DFT results

Calculations on a nanosheet of TaS2 with DFT-PBEsol yield a D(E) averaged from about 0.4 eV below to about 0.4 eV above EF of 0.427 states/eV per atom.

With rev-vdW-DF2, we obtain for a Cr_W center in NbWSe4 (P-3m1, no. 164) (1/6 substitution) a D(E) averaged from about 0.4 eV below to about 0.4 eV above EF of 0.424 states/eV per atom.